Computed values

Calculations on a rearranged form of fluorinated wurtzite ZnO(10-10), with F, after adsorbing 6.0 HF per nm² (1.34 nm² cell) with r2SCAN+rVV10 (remark: a rebuilt layer, which a real surface needn't reach) yield a vacuum potential energy step change from the unmodified surface, relative to the deep-slab potential of -0.41 eV.

Calculations on monolayer MoS₂ with 8.6 S atoms per nm² each replaced by 2 O (1.40 nm² surface cell) with r2SCAN+rVV10 (remark: a rebuilt layer, which a real surface needn't reach) yield a vacuum potential energy step change from the unmodified surface, relative to the deep-slab potential of 1.61 eV.

With HSE06//r2SCAN+rVV10, we obtain for Si(100)-(2×1), with one H on each dimer atom, after replacing 0.8 H per nm² by F (1.18 nm² cell) (remark: r2SCAN+rVV10 missed its lab check on level shifts) a vacuum potential energy step change from the unmodified surface, relative to the deep-slab potential of 0.21 eV.

With r2SCAN+rVV10, we obtain for initially bare rutile TiO2(110), after replacing 1.7 O per nm² by 2 Br each (1.15 nm² cell) (remark: a rebuilt layer, which a real surface needn't reach; sensitive to the slab's thickness) a vacuum potential energy step change from the unmodified surface, relative to the deep-slab potential of 0.60 eV.

Calculations on the fluorinated (010) face of β-phase Ga₂O₃ in a rearranged configuration with both terminal and bridging F atoms, after adsorbing 4.4 molecules of HF per square nanometer (1.37 nm² surface cell) with r2SCAN+rVV10 (remark: a rebuilt layer, which a real surface needn't reach) yield a vacuum potential energy step change from the unmodified surface, relative to the deep-slab potential of -1.31 eV.

With RPBE//r2SCAN+rVV10, we obtain for initially clean monoclinic HfO₂(-111) with 6.9 HF per nm² adsorbed (1.31 nm² surface cell) (remark: a rebuilt layer, which a real surface needn't reach) a vacuum potential energy step change from the unmodified surface, relative to the deep-slab potential of 0.44 eV.

Calculations on fluorinated bixbyite In2O3(111), with 3.4 bridging F per nm², after replacing 1.1 O per nm² by 2 F each (1.78 nm² cell) with r2SCAN+rVV10 yield a vacuum potential energy step change from the unmodified surface, relative to the deep-slab potential of 0.02 eV.

With r2SCAN+rVV10, we obtain for diamond(100) slab with F surface coverage of 23.7 atoms per square nanometre, built from the bare (2×1) surface with symmetric dimers (1.01 nm² surface cell) (remark: a rebuilt layer, which a real surface needn't reach; r2SCAN+rVV10's magnetism here may be an artefact; this method missed its lab check on level shifts) a vacuum potential energy step change from the unmodified surface, relative to the deep-slab potential of 1.75 eV.